According to DFT (PBEsol), Ba<sub>2</sub>AuP (R-3m) has an incompressibility of 30 GPa.
At the GW (G₀W₀@PBE) level, SnPS<sub>3</sub> (R-3) (uniaxial [11-20] strain of -3%) (remark: doubtful: the cells may differ in a second way, such as a distortion that only some of them made, so their differences needn't come from the stated change) shows a computed E<sub>g</sub> of 2.02 eV.
According to DFT (r2SCAN), PbHg<sub>2</sub>MgTe<sub>2</sub>S<sub>2</sub> (C2) has an incompressibility of 35 GPa.
At the DFT (r2SCAN) level, MgZn2SbAs (C2/m) (remark: doubtful: it includes the strain energy of another functional's geometry) shows an enthalpy of formation of -0.29 eV/atom.
According to rVV10, In<sub>4</sub>SSe<sub>3</sub>Te<sub>2</sub> (R3m) has a cell volume per atom of 27.8 Å3/atom.
According to MACE-MPA-0 (machine-learned potential), Y<sub>2</sub>Sc<sub>3</sub>AgSe<sub>8</sub> (R3m) has a VRH shear modulus G of 10.81 GPa, an E<sub>VRH</sub> of 30.30 GPa, an elastic stiffness c11 of 67.72 GPa, an elastic stiffness c12 of 41.52 GPa, an elastic stiffness c13 of 40.22 GPa and an elastic stiffness c33 of 83.94 GPa.
At the DFT (r2SCAN) level, Ti4NiAg (P4/mmm) shows a cell volume per atom of 15.8 Å3/atom.
According to DFT (LDA), Nb<sub>2</sub>Ni (I4/mcm) (biaxially strained by +0.8% in the (100) plane) has a DOS within ~0.2 eV of E<sub>F</sub> of 1.224 states/eV per atom.